Computed values

According to PET-MAD-S 1.6 (machine-learned potential), monoclinic Ca3Ga4Si2 (C2/m) (remark: without LO-TO splitting) has a highest optical phonon frequency at Γ of 375 cm⁻¹.
According to PBEsol, Ag2BiSbO4 (C2) (remark: without LO-TO splitting) has a highest optical phonon frequency at Γ of 620 cm⁻¹.
According to MACE-MPA-0 (machine-learned potential), rhombohedral Cd4ZnO5 (R3m) (remark: without LO-TO splitting) has a highest optical phonon frequency at Γ of 504 cm⁻¹.
At the PBEsol level, HgZnSSe (R3m) (+3% biaxial strain in the (0001) plane, other dimensions held) (remark: without LO-TO splitting) shows a highest optical phonon frequency at Γ of 251 cm⁻¹.
At the PBEsol level, rhombohedral RbYBiH (R3m) (remark: without LO-TO splitting) shows a highest optical phonon frequency at Γ of 1203 cm⁻¹.
At the vdW-DF-C09 level, cubic MoMnFeAl (F-43m) (remark: without LO-TO splitting) shows a highest optical phonon frequency at Γ of 368 cm⁻¹.
According to PET-OMat-S (machine-learned potential), tetragonal Zr4RhGa (P4/mcc) (remark: without LO-TO splitting) has a highest optical phonon frequency at Γ of 218 cm⁻¹.
At the PBEsol level, rhombohedral YCr2AlO6 (R3) (remark: without LO-TO splitting) shows a highest optical phonon frequency at Γ of 652 cm⁻¹.
According to PBEsol, monoclinic AuRhS2 (P2/c) (remark: without LO-TO splitting) has a highest optical phonon frequency at Γ of 413 cm⁻¹.
At the PET-MAD-S 1.6 (machine-learned potential) level, tetragonal Ag5Li3 (P4/mmm) (remark: without LO-TO splitting) shows a highest optical phonon frequency at Γ of 333 cm⁻¹.
At the HSE06 level, cubic PtCuGaAl (F-43m) (remark: without LO-TO splitting) shows a highest optical phonon frequency at Γ of 255 cm⁻¹.
According to EAM (force field), orthorhombic Fe5PtPdNi (Amm2) (remark: without LO-TO splitting) has a highest optical phonon frequency at Γ of 264 cm⁻¹.